Calculated properties

## tetragonal Ti$_3$RuAg$_4$ (P4/mmm, No. 123), fixed Ti$_3$RuPd$_4$ cell
r2SCAN+D3(BJ)-ATM results
net magnetization: 0.07 μB/atom

## rhombohedral MnSnO$_3$ (R$\bar{3}$, No. 148), fixed MgSnO$_3$ cell
PBEsol+DMFT results
computed band-gap energy: 2.50 eV

## MgHgS2 (P3m1), +0.75% uniaxial strain along [1-100]
GGA-PBEsol results
atomic volume: 24.0 Å3/atom

## rhombohedral Ba$_2$PtAl$_2$ (R$\bar{3}$m, No. 166)
r2SCAN+SOC results
DOS within ~0.2 eV of E$_F$: 0.992 states/eV per atom